Simulation summary

Formula, Symmetry, Case, Theory, Remark, Result
ordered Hf0.5Zr0.5O2, "Pc, No. 7", "oxygen divacancy, on the O site with 2 Hf + 1 Zr neighbours at a mean 2.11 Å and the O site with 2 Hf + 2 Zr neighbours at a mean 2.19 Å, net spin 1 μB at charge +3 and 0 μB at charge +2, in a metastable form at charge +3", HISS, "one charge is never the lowest (negative U); the pair isn't bound at some charges; such barriers missed their lab check, and real ones can be far lower", Marcus capture barrier (electron capture at charge +3) 0.37 eV
alpha-Al2O3, R-3c, "As on O's site, net spin 0 μB at charge +1 and 1 μB at charge 0", r²SCAN, "a lower electronic state was found; other motions may carry the capture; one vibration describes it poorly; such barriers missed their lab check, and real ones can be far lower", Marcus capture barrier (hole capture at charge 0) 0.11 eV